First-principles data

## free-standing (001) slab of polar orthorhombic (Pca21) Hf0.5Zr0.5O2 with 6 cation layers, P along c, Hf and Zr in alternate planes, 1×2 periodicity, 2 OH⁻ on the positive polar surface and 2 H⁺ on the negative polar surface, doping 2 In_Hf and 1 V_O per 53 Å², dopant sites in the top cation layer of the positive polar surface
r²SCAN+rVV10 results
remark: not checked against measurements; includes a lasting rearrangement of the host
effective coordination number averaged over In sites: 4.7
avg. bond length (In): 2.128 Å
mean net atomic charge of In from Bader analysis: 1.92 e
nearest-neighbor In–In distance: 3.61 Å
min. V_O–In spacing: 2.20 Å
mean per-bond change in bond vector at large distances from the dopants: 0.01 Å

## ferroelectric Pca2_1 Hf0.5Zr0.5O2(111) film sandwiched between Ru(0001) electrodes under short-circuit conditions, 6 cation planes thick, ordered alloy, hcp Ru strained to fit the film, abrupt single-domain model, polarization counted from cubic fluorite, with In in place of all the outermost cations and 1/2 O removed for each outermost cation at its top interface, polarized toward the top interface
r²SCAN+rVV10 results
remark: not checked against measurements
normal component of the electric field within the film (negative if directed against the polarisation): 6.9 MV/cm

## gaseous GeMe3Br, name: bromotrimethylgermane
binary-encounter-Bethe (BEB) theory on G0W0 levels//ωB97X-D3(BJ) results
remark: this method missed its lab check
maximum of the total ionization cross section σ_ion(E) for electron collisions: 17.7 Å²

## the reaction CCHCHCHCHC* + O* → CCHCHCHCC* + OH* on Ir(100)
harmonic transition-state theory on optB88-vdW//rev-vdW-DF2 results
remark: the same calculation in rev-vdW-DF2 missed its lab check on barriers
lg(k_f/s⁻¹) at 200 °C, site-normalised, unit coverages: 1.9
lg(k_f/s⁻¹) at 300 °C, site-normalised, unit coverages: 4.0
lg(k_f/s⁻¹) at 400 °C, site-normalised, unit coverages: 5.5
common logarithm of the rate constant of the back reaction in s⁻¹ per site, at 300 °C and unit coverages: 1.0

## a-InGaO (In:Ga = 1:5), Ga atom (bonded to 4 O; 3.70 Å from the defect) at an O vacancy holding two H (charge 0; as two H on metals; the missing O was bonded to 1 In and 2 Ga; nearest metals Ga at 1.6 Å, Ga at 2.1 Å, In at 2.4 Å, Ga at 3.2 Å and Ga at 3.6 Å)
r2SCAN results
remark: not checked against measurements; a learned potential made the glass; with the core hole its sign may differ
initial-state contribution to the Ga 1s binding energy shift from the average over Ga atoms in the defect-free film: -0.25 eV
initial-state Ga 1s core-level shift (CLS) from the same atom's binding energy in the pristine structure: 0.04 eV

## β-PbF2(111) slab, reaction Pb* + CO(g) → Pb(CO)* at a top Pb atom (originally bonded to 7 F), cell area 1.35 nm²
HSE06-D3(BJ)//r²SCAN+rVV10 results
remark: not checked against measurements; a state may be metastable
ΔE_uptake of the ligand: 1.50 eV

## a-InGaO (In:Ga = 1:2), O atom (bonded to 2 In and 1 Ga; 2.60 Å from the defect) at an O vacancy (charge +2; the missing O was bonded to 2 In and 1 Ga; nearest metals Ga at 2.0 Å, In at 2.1 Å, In at 2.5 Å, In at 3.0 Å and In at 3.2 Å)
LAK on r²SCAN geometries results
remark: such values missed their lab check; a learned potential made the glass
¹⁷O quadrupolar coupling constant C_Q: 4.26 MHz

## YAG (Y3Al5O12) in Ia-3d, vanadium (V, which isn't a vacancy) on Y's site
DD-RSH-CAM results
remark: this method missed its lab check on levels
full width at half maximum of the emission band at 300 K for hole capture at charge -1: 0.77 eV

## ordered Ga0.875Al0.125As in F-43m, Ta replacing Al (TaAl), ordered alloy, under the most favorable growth conditions for the defect, Δμ_Ta = -0.51 eV and Δμ_Al = -0.49 eV relative to the elemental phases
r²SCAN with HSE06 band edges results
remark: not checked against measurements
formation energy at the VBM for charge state +2: 1.80 eV
formation energy at the VBM for charge state +1: 2.03 eV
formation energy at the VBM for charge state 0: 2.63 eV
formation energy ΔE_f with the Fermi level at the center of the bandgap: 2.63 eV

## O interstitial near the amorphous HfO2/amorphous InGa3Zn2O8 interface, a-HfO2 side, 3.1 Å from interface 1, nearest neighbors 1 Hf and 2 O (q = +2), 4 Hf (q = -2)
r2SCAN results
remark: one site in one model; the defect moves or rebonds away from this site; its depth differs with its charge; the same calculation in HSE06 missed its lab check
effective correlation energy U_eff at charge state +1: 0.33 eV

## bare tetragonal SrTiO3(001), TiO2-ended, ordered monolayer of the sulfonic acid C6H6O3S (R-SO3H → RSO3* + H*, R = phenyl, H* on a surface anion), 2.2 molecules/nm², 2 per cell
r²SCAN+rVV10 on rev-vdW-DF2 geometries results
remark: not checked against measurements
ΔE_rxn per molecule (vs uncoated surface + gas, negative if favourable): -3.28 eV

## amorphous Ga-Zn oxide (Ga:Zn = 1:2), O atom (bonded to 4 Zn at 1.91 to 2.01 Å), defect-free, quenched sample 4
r²SCAN with semicore states results
remark: such values missed their lab check; a learned potential made the glass; the sign means little, as η is near 1
¹⁷O quadrupolar coupling constant C_Q: -1.71 MHz